Simulation summary

Si in Fd-3m, ordered alloy with Al substituting for 1 of 16 Si atoms, neutral Si15Al cell of symmetry F-43m, in tension along [111], other stresses relaxed | r2SCAN (remark: on a k-mesh that may miss the band edges) | calculated band gap (from the highest filled to the lowest empty level, so zero if the guest adds carriers, at 22.5% tensile strain): 0.00 eV
Σ33 (225)[1-10] symmetric tilt grain boundary in rock-salt MgO | PBEsol (remark: from thin grains and few k-points, so it can be tenths of an eV off; the two grains' band edges are offset, which narrows the gap) | calculated band gap: 2.79 eV
AlN in P63mc, ordered alloy with Y substituting for 1 of 2 Al atoms, wurtzite structure, neutral AlYN2 cell of symmetry P3m1, Y fills whole (0001) planes, in shear on (10-10) along [-12-10], other stresses relaxed | HSE06 on r2SCAN geometries (remark: on a coarse k-mesh that may miss the band edges) | band gap (from the highest filled to the lowest empty level, so zero if the guest adds carriers, at r2SCAN's highest stress): 2.81 eV
Σ15 (5-12)[11-2] symmetric tilt grain boundary in diamond-cubic Ge | HSE06 (remark: from thin grains and few k-points, so it can be tenths of an eV off; may depend on the cell's size) | calculated band gap: 0.93 eV | highest occupied level relative to the bulk valence band maximum: -0.15 eV | lowest empty level relative to the bulk conduction band minimum: 0.07 eV
InP in F-43m, under a constant hydrostatic pressure of 8 GPa, in tension along [100], other stresses relaxed, stress and strain counted from the hydrostatic state | r2SCAN (remark: on a k-mesh that may miss the band edges) | calculated band gap (at 12.5% tensile strain): 0.89 eV | calculated band gap (at 15% tensile strain): 0.68 eV | calculated band gap (at 17.5% tensile strain): 0.44 eV
GaN in P63mc, ordered alloy with Sc substituting for 1 of 6 Ga atoms, wurtzite structure, neutral Ga5ScN6 cell of symmetry P31m, in tension along [0001], other stresses relaxed | r2SCAN (remark: on a k-mesh that may miss the band edges) | calculated band gap (from the highest filled to the lowest empty level, so zero if the guest adds carriers, at 16.2% tensile strain): 1.45 eV
GaAs in F-43m, in biaxial tension in (110), equal strains in the plane, free along its normal | HSE06 on r2SCAN geometries (remark: on a coarse k-mesh that may miss the band edges) | band gap (at r2SCAN's highest stress): 0.22 eV